La$_2$Sc$_2$HfZrPt$_4$ (C222, orthorhombic) (+6.75% shear strain between [100] and [001]) was studied in DFT (LDA), where its mean density of states in a window of roughly ±0.2 eV centred on E$_F$ equals 0.916 states/eV per atom.

MoSi$_4$C$_5$ (R3m, rhombohedral) (+0.5% biaxial strain in the (0001) plane) was studied in DFT (LDA), where its mean density of states in a window of roughly ±0.2 eV centred on E$_F$ equals 0.134 states/eV per atom.

Within DFT-PBEsol, Rh$_5$TlAl$_4$ intermetallic (P4/mmm, tetragonal) (+3.6% shear strain between [100] and [001]) is found to have a mean density of states in a window of roughly ±0.2 eV centred on E$_F$ of 0.265 states/eV per atom, a strain energy of 3.267 meV/atom and a shear stress component of 2.042 GPa.

Ni3Al4 (R-3m) was studied in mBEEF, where its mean density of states in a window of roughly ±0.2 eV centred on E$_F$ equals 0.464 states/eV per atom.

CdSn$_4$Te$_5$ (cadmium tin telluride) (I4/mmm, tetragonal) was studied in TPSS, where its mean density of states in a window of roughly ±0.2 eV centred on E$_F$ equals 0.105 states/eV per atom.

Within DFT (r2SCAN), MgCuZn$_2$Se$_4$ (magnesium copper zinc selenide) (I-42m, tetragonal) is found to have a mean density of states in a window of roughly ±0.2 eV centred on E$_F$ of 0.658 states/eV per atom.

Within DFT (r2SCAN), Ti5ZnPb2 (I4/mmm) is found to have a mean density of states in a window of roughly ±0.2 eV centred on E$_F$ of 1.128 states/eV per atom.

BaZrPd$_2$Sb$_2$ (barium zirconium palladium antimonide) (P-3m1, trigonal) (-1.5% biaxial strain in the (0001) plane) was studied in DFT-PBEsol, where its mean density of states in a window of roughly ±0.2 eV centred on E$_F$ equals 0.495 states/eV per atom, its strain energy equals 6.494 meV/atom and its average in-plane stress (tensile positive) equals -2.926 GPa.

Within DFT (LDA), Sr$_2$PtAl intermetallic (R3m, rhombohedral) is found to have a mean density of states in a window of roughly ±0.2 eV centred on E$_F$ of 0.800 states/eV per atom and an average v$_F$ of 4.204 10⁵ m/s.

SmAuO3 (Pm-3m) (on the lattice of SmCuO3) was studied in DFT-PBEsol, where its mean density of states in a window of roughly ±0.2 eV centred on E$_F$ equals 1.621 states/eV per atom, its DOS spin polarization near E$_F$ equals 94.05 % and its largest local spin magnetic moment μ$_{spin}$ equals 5.358 Bohr magnetons.

NbWMoSe$_6$ (niobium tungsten molybdenum selenide) (Cm, monoclinic) (-2% biaxial strain in the (010) plane) was studied in HSE06+D3(BJ), where its mean density of states in a window of roughly ±0.2 eV centred on E$_F$ equals 0.322 states/eV per atom.

Ni$_3$Sb (nickel antimonide) (P6$_3$/mmc, hexagonal) was studied in DFT-PBEsol, where its mean density of states in a window of roughly ±0.2 eV centred on E$_F$ equals 0.756 states/eV per atom, its VRH shear modulus G equals 64.91 GPa, its modulus of elasticity (Hill average) equals 175.1 GPa, its stiffness matrix element C11 equals 287.3 GPa, its stiffness matrix element C12 equals 142.9 GPa and its stiffness matrix element C13 equals 143.5 GPa.